Simulation summary

With transition-state theory with Eckart tunneling on r2SCAN-D4//ωB97X-D3(BJ), we obtain for the gas-phase ligand exchange Ir(acac)(CO)2 + AlI3 → IrI(CO)2 + Al(acac)I2 (acac: acetylacetonate) (remark: not checked against measurements; in ωB97M-V at 300 °C it's limited by collisions, so only an upper bound; one step's saddle wasn't found in DFT; overstated, as the saddle lies below the reactants) a log10 of the high-pressure-limit rate constant (cm³ molecule⁻¹ s⁻¹) at 100 °C of -9.8, a log10 of the high-pressure-limit rate constant (cm³ molecule⁻¹ s⁻¹) at 200 °C of -9.8, a log10 of the high-pressure-limit rate constant (cm³ molecule⁻¹ s⁻¹) at 300 °C of -10.0 and a log10 of the high-pressure-limit rate constant (cm³ molecule⁻¹ s⁻¹) at 400 °C of -10.7.
Calculations on the breaking of the Ga-Sb bond in a cluster model of GaSb, Ga(OH)2(H2O)-SbH2, on reaction with HF in the aqueous phase (3 added explicit waters, c(etchant) = 1 mol/L, via initial addition of the new group to the metal) with ωB97M-V/SMD//B3LYP-D4 (remark: this method missed its lab check; includes the metal's uptake of water; the metal may hold too few waters) yield a Gibbs free energy of the product complex relative to the separated reactants at 25 °C of 1.0 kJ/mol.
Calculations on the third transition state in the aqueous cleavage of the Zn-O bond of Zn(OH)(H2O)2-OSn(OH)3 (a cluster model of an oxide of In, Ga, Zn or Sn, such as IGZO or ITO) by oxalic acid (3 further explicit waters, etchant at 1 mol/L, a path on which the metal first binds the new group; at this point: Zn-O breaks) with ωB97M-V/SMD//B3LYP-D4 yield a partial charge on the central Zn from IAO population analysis of 1.57 e and a leaving O atom charge (IAO) of -0.91 e.
With PBEsol ΔSCF on r2SCAN+rVV10 geometries, we obtain for a surface Ru atom (bonded to H, 6 Al and 4 Ru, and to S of the adsorbate; 0.2 Å above the adsorbate-free surface's top heavy atom) beside reacted MeSH (split into CH3S (on Ru) and H (on Ru)) on clean RuAl(110) surface (surface coverage 1.00 nm⁻²) (remark: its lab check passed, but had no case like this; its calibration, in a metal, may not carry over; other products may be lower) a Ru 3d5/2 BE (vs. EF, one-point calibration to experiment) of 279.09 eV.
Calculations on the aqueous cleavage of the Ge-Ge bond of Ge(GeH3)(OH)2-GeH3 (a cluster model of germanium) by HF with HCl (3 further explicit waters, etchant at 1 mol/L, its parts already together, associative path) with B3LYP-D4/C-PCM (remark: this method missed its lab check; ωB97M-V's barriers for Ge and SiGe are far above those from measured etch rates) yield a rise in G at 25 °C evaluated between the same two points as the ωB97M-V barrier of 147.0 kJ/mol.
Calculations on a free-standing (110) film of 6 cation layers cut from tetragonal (P42/nmc) ZrO2 (indexed on a 3.6 × 3.6 × 5.2 Å cell, with 1 × (O replaced by NH) on each face per 26 Å² cell) with HSE06 on r2SCAN+rVV10 geometries (remark: not checked against measurements; it may have no barrier to the lower form; only metastable) yield a specific surface energy (mean of both faces, relative to the crystal and free NH3 and H2O at 0 K) of 2.35 J/m2, an E_form referenced to monoclinic P21/c bulk and free molecular NH3 and H2O at 0 K of 741.0 meV per cation and a reaction energy relative to the bare film per O replaced by NH, with NH3 consumed and H2O released (negative if favorable) of 0.928 eV.
With RPBE, we obtain for C40 TaSi2 [P6222] (remark: not checked against measurements) a specific Sharvin conductance, (0001) plane of 0.345 ×10¹⁵ S/m², a specific Sharvin conductance, (10-10) plane of 0.360 ×10¹⁵ S/m², a specific Sharvin conductance, (11-20) plane of 0.375 ×10¹⁵ S/m², a specific Sharvin conductance, (10-11) plane of 0.385 ×10¹⁵ S/m² and an average Sharvin conductance per unit area over all plane orientations of 0.378 ×10¹⁵ S/m².
With r2SCAN+rVV10, we obtain for the band of the rock of CH3 bonded to C (mixed with the rock of CH3 bonded to N; rock of CH2 bonded to C and N; the highest in wavenumber of 4 such; one mode per cell) at the reacting site after the step N-H* + Hf(NEtMe)4 → N-Hf(NEtMe)3* + HNEtMe on α-cristobalite SiO2(101) with 4.9 NH2 per nm² (1.6 nm² cell) (remark: such values missed their lab check in r2SCAN+rVV10; one of several forms of this termination; the product may have lower forms) a harmonic frequency ω of 1224 cm-1.
With LAK on r2SCAN geometries, we obtain for a Zn atom (bonded to 4 O; to 5 O without the defect; 2.94 Å from the defect) at interstitial H (charge -1; as a hydroxyl; nearest metals In at 2.4 Å, Zn at 2.5 Å, Zn at 2.6 Å, Zn at 2.8 Å and Zn at 2.9 Å) in a-InZnO (In:Zn = 1:3) (remark: such values missed their lab check; a learned potential made the glass; it may ionize in a larger cell; metals trap two of the electrons, and in HSE06 such forms are almost never as stable as charge +1; includes a lasting rearrangement of the glass) an electric quadrupole interaction constant C_Q(⁶⁷Zn) of -19.1 MHz.
Calculations on Mo(CO)6 adsorbed on a full inhibitor layer of butanoic acid (bound by nPrCOOH + OH* → C4H7O2* + H2O; 4.5 per nm²) on non-crystalline Al2O3 with 7.2 surface OH groups per square nanometer (simulation cell cross-section 1.11 nm²) with transition-state theory on HSE06-D3(BJ)//r2SCAN+rVV10 (remark: not checked against measurements; one patch of a glass that a learned potential made; the slab has a lower form; with estimated vibrations) yield an Arrhenius Ea for molecular desorption at 250 °C of 0.39 eV, a log10 of the rate coefficient for molecular desorption in s⁻¹ at 150 °C of 11.7 and a log10 of the rate coefficient for molecular desorption in s⁻¹ at 250 °C of 12.6.
Calculations on the reaction O-[C3H9Si]* + MoCl5 → O-MoCl4* + [C3H9Si]Cl at a full inhibitor layer of (dimethylamino)trimethylsilane (bound by SiMe3(NMe2) + H* → SiC3H9* + C2H7N; 2.5 per nm²), less one molecule per cell, on amorphous Si2N2O with 1.7 NH2, 3.4 OH and 3.4 NH per nm² (1.18 nm² cell) with rev-vdW-DF2//r2SCAN+rVV10 (remark: not checked against measurements; its edge-sharing tetrahedra may be unusually reactive; one patch of a glass that a learned potential made; the slab has a lower form) yield an energy of the transition state with respect to the separated reactants of 1.62 eV, a barrier height measured from the adsorbed state of 2.23 eV and a ΔE, separated reactants → separated products of 0.12 eV.
With r2SCAN+rVV10, we obtain for acetylacetone (enol) adsorbed on bare β-Si3N4(0001) (coverage 0.67 per nm², reacted: split into C5H7O2 (on N and Si) and H (on N), 1 O-H bond opened) (remark: not checked against measurements; the surface is metastable, as it has a lower form; other products may be lower) a reactive adsorption energy relative to the gas-phase molecule (negative = exothermic) of -7.42 eV.
With r2SCAN+rVV10, we obtain for a shorted capacitor of wurtzite Al0.67Sc0.33N (0001) between Al(111) electrodes (12 cation planes thick, ordered alloy with zigzag chains of the rarer cation, fcc Al strained to fit the film, abrupt single-domain model) (remark: the same calculation in HSE06 missed its lab check; an electrode reconstructed) an electron SBH at the interface on the tail side of the polarization vector of 0.91 eV, an electron Schottky barrier height with polarization pointing toward the interface of 1.12 eV, a Schottky barrier for holes ΦBp (P away from the contact) of 2.41 eV and a p-type SBH (polarization into the interface) of 2.20 eV.
With r2SCAN+rVV10, we obtain for a freestanding HfO2 membrane with (-101) faces and 10 cation layers, derived from the monoclinic P21/c polymorph (no adsorbates) (remark: not checked against measurements) a specific surface energy (mean of both faces) of 1.85 J/m2, a ΔE_tot w.r.t. the bulk P21/c phase of 400.6 meV per cation and an absolute vacuum-level difference between the two surfaces of 0.01 eV.
Calculations on the gas-phase dissociation Zr(MeCp)Me(OMe) → Zr(MeCp)(OMe) + CH3 with B2GP-PLYP-D3(BJ)//ωB97X-D3(BJ) (remark: not checked against measurements) yield an energy required to break the bond at T = 0 K of 2.99 eV.
With transition-state theory on r2SCAN+rVV10, we obtain for the reaction Sb (second layer) + Si (top layer) → Sb (top layer) + Si (second layer) (direct exchange between the top two layers; the two bonded atoms swap places directly, with no adatom or vacancy to help) on clean Si(001)-2×1, strained by −1.5% in its plane (2.29 nm² cell) (remark: not checked against measurements) a log₁₀ of the first-order rate constant for barrier crossing at 400 °C, in s⁻¹ of 8.4, a log₁₀ of the first-order rate constant for barrier crossing at 600 °C, in s⁻¹ of 9.6, a log₁₀ of the first-order rate constant for barrier crossing at 800 °C, in s⁻¹ of 10.3 and a log₁₀ of the first-order rate constant for barrier crossing at 1000 °C, in s⁻¹ of 10.7.
With RPBE, we obtain for Ir_Co in fcc Co (remark: this method missed its lab check) an isotropic elastic dipole (positive for lattice expansion) of 5.3 eV.
Calculations on the gas-phase dissociative ionization e⁻ + RhCp(CO)(NMe3) → Rh(CO)(NMe3) + Cp⁺ + 2 e⁻ with PBE0-D3(BJ)//ωB97X-D3(BJ) (remark: not checked against measurements) yield an Eth (thermochemical, 0 K) of 11.20 eV.
Calculations on rhombohedral Y4Rh9Si5 [R-3m] (r2SCAN-relaxed structure) with LAK + Boltzmann transport with a constant mean free path (remark: the same calculation in r2SCAN missed its lab check; so anisotropic that a polycrystal's value can lie far from the mean) yield a low-field ordinary Hall constant at 295 K for a field applied along the a direction (positive if hole-like) of 3.22 ×10⁻¹⁰ m³/C, a weak-field ordinary Hall constant at 295 K for a c-axis field (positive if hole-like) of 6.17 ×10⁻¹⁰ m³/C and a direction-averaged ordinary low-field Hall coefficient RH at 295 K (negative for electrons) of 4.20 ×10⁻¹⁰ m³/C.
With r²SCAN, we obtain for an O atom (bonded to 3 Ga; 2.99 Å from the defect) at interstitial H (charge +1; as a hydroxyl; nearest metals Ga at 2.4 Å, Ga at 2.5 Å, Ga at 2.8 Å, Ga at 3.3 Å and Ga at 3.3 Å) in amorphous Ga2O3 (remark: not checked against measurements; a learned potential made the glass; includes a lasting rearrangement of the glass; without the cell's charged background, about 0.2 eV higher per unit of positive charge; with the core hole its sign may differ) an initial-state O 1s core-level binding energy shift relative to the O average in the defect-free film of 0.70 eV and an initial-state contribution to the O 1s binding energy shift, referenced to the same atom with no defect present of 0.45 eV.
With PBE0-D3(BJ), we obtain for the gas-phase reaction YCp3(NCMe) → YCp3 + MeCN (NCMe: acetonitrile) (remark: not checked against measurements) a bond dissociation enthalpy (BDE) at 298 K of 60.7 kJ/mol and a ΔS_rxn at 298 K and 1 bar of 139 J/(mol K).
Calculations on Au_Ge in zinc-blende Ge0.5Si0.5 (ordered cell, defect charge -1, defect density 1e20 cm⁻³, scattering by free carriers not included) with HSE06 (partly with r2SCAN force constants) + T-matrix and Boltzmann transport (remark: the same calculation in r2SCAN missed its lab check on dopants that give free carriers; rough, as its electronic state depends on the k-points; the real, disordered material conducts heat much less well; the force constants are rough) yield a κ_lat at room temperature with boundary scattering (L = 20 nm) of 6.94 W m-1 K-1, a κ_lat at room temperature with boundary scattering (L = 100 nm) of 12.2 W m-1 K-1 and a κ_lat at room temperature with boundary scattering (L = 1000 nm) of 17.0 W m-1 K-1.
With r2SCAN-D4//PBE0-D3(BJ), we obtain for the gas-phase reaction Mn(iPr-amd)2 + NH3 → Mn(NH2)(iPr-amd) + HiPr-amd (iPr-amd: N,N'-diisopropylacetamidinato) (remark: not checked against measurements; the saddle lies below the separated products; the reactants first form a complex; the barrier from the reactants' complex may be much higher) an apparent enthalpy barrier of the single step at 298 K, relative to infinitely separated reactants of -21.7 kJ/mol.
With ωB97M-V//ωB97X-D3(BJ), we obtain for the gas-phase addition OsO4 + SiH4 → OsO3(SiH3)(OH) (remark: not checked against measurements; a species has a lower, rearranged form) an enthalpy of reaction at 298 K of 7.2 kJ/mol, a ΔG of reaction at 100 °C and 1 bar of 52.6 kJ/mol, a ΔG of reaction at 200 °C and 1 bar of 64.9 kJ/mol, a ΔG of reaction at 300 °C and 1 bar of 76.9 kJ/mol and a ΔG of reaction at 400 °C and 1 bar of 88.7 kJ/mol.
Calculations on the aqueous cleavage of the Si-N bond of Si(SiH3)(NH2)2-NHSiH3 (a cluster model of silicon-rich nitride) by acid hydrolysis with H3O⁺ (3 additional explicit H₂O, etchant at 1 mol L⁻¹, associative reaction path) with ωB97M-V/SMD//B3LYP-D4 (remark: this method missed its lab check; probably overstates the barrier, as another protonated group would leave first; ωB97M-V's Si-N barriers are far below those from measured etch rates) yield a gas-phase electronic energy term in the Gibbs free energy barrier ΔG‡ at 25 °C of 59.1 kJ/mol, a solvation contribution to the Gibbs free energy of activation (implicit solvent, 25 °C) of 9.7 kJ/mol, a ZPE part of the Gibbs barrier (25 °C) of -9.7 kJ/mol, a ΔH_therm contribution to ΔG‡(25 °C) of -5.6 kJ/mol and an entropic barrier −TΔS‡ at 25 °C of 12.2 kJ/mol.
Calculations on Ta_Al in tetragonal CuAl2 [I4/mcm] with RPBE (remark: not checked against measurements) yield a formation energy relative to the most stable Ta site in the extreme Cu-rich limit, where a native defect has zero formation energy of 0.00 eV, a formation energy relative to the most stable Ta site in the extreme Al-rich limit, where a native defect has zero formation energy of 0.00 eV and a relative formation energy of Ta (most stable site = 0) at chemical potentials midway between the two limits of 0.00 eV.
Calculations on Zr at the symmetric [1-210] tilt grain boundary with (10-12) boundary plane in hcp Ru (1 solute atom per 0.69 nm²) with GGA-PBEsol (remark: only its sign in r2SCAN was checked against measurements) yield an effect of solute on work of separation, per solute atom, Rice-Wang (positive = cohesion-enhancing, negative = embrittling), ground-state solute site on either fracture surface of -0.66 eV.
Calculations on a Zn atom (bonded to 4 O; 3.33 Å from the defect) at an O vacancy (charge 0; the missing O was bonded to 1 In, 1 Ga and 1 Zn; nearest metals Zn at 2.2 Å, In at 2.2 Å, Ga at 2.6 Å, Zn at 3.2 Å and Zn at 3.3 Å) in low-density amorphous InGaZnO4 (5.53 g/cm³) with r²SCAN (remark: such values missed their lab check; a learned potential made the glass; it may ionize in a larger cell) yield an electric quadrupole interaction constant C_Q(⁶⁷Zn) of 8.0 MHz and an electric field gradient asymmetry parameter of 0.74.
With harmonic transition-state theory on optB88-vdW//rev-vdW-DF2, we obtain for Al(CH3)2_ads + MoO2I2_ads → Al(CH3)2I_ads + MoO2I_ads over Mo(321) (remark: the same calculation in rev-vdW-DF2 missed its lab check on barriers; the barrier may be too low, as DFT didn't follow the whole path; only an estimate, as no saddle converged) a log10 of the forward rate coefficient in s⁻¹ per surface site at 200 °C, for unit coverages of the reactants of 7.2, a log10 of the forward rate coefficient in s⁻¹ per surface site at 300 °C, for unit coverages of the reactants of 8.1 and a log10 of the forward rate coefficient in s⁻¹ per surface site at 400 °C, for unit coverages of the reactants of 8.7.
With RPBE//r2SCAN+rVV10, we obtain for w-ZnO(10-10) (wurtzite) following HF adsorption on the clean surface to θ = 4.5 nm⁻² (1.34 nm^2 surface supercell) (remark: a rebuilt layer, which a real surface needn't reach) a vacuum level offset between the modified and unmodified surfaces (modified minus unmodified), referenced to the bulk-like region of the slab of 0.83 eV.
Calculations on the gas-phase reaction SiCl3OCH(CH2N(CH3)2)(CH3) → CH3N(CH3)CH2C(CH3)O + SiHCl3 with RPBE//PBE0-D3(BJ) (remark: not checked against measurements) yield a reaction enthalpy at 298 K of 100.0 kJ/mol.
Calculations on a Ge_La-N_O pair in hexagonal La2O3 [P-3m1] (charge +2, at a 4-fold site of O, C1 symmetry, local vibrational mode: the highest of 3 found about its light atoms, an asymmetric O-N-Ge stretch) with r²SCAN (remark: its lab check passed, but had no case like this; further local modes may be missing) yield a harmonic frequency ω of 793 cm-1, a localised-mode wavenumber in the harmonic approximation for ¹⁵N rather than ¹⁴N on the defect's N site of 776 cm-1 and a harmonic LVM frequency with one ¹⁶O located 1.51 Å from the defect N replaced by ¹⁸O of 779 cm-1.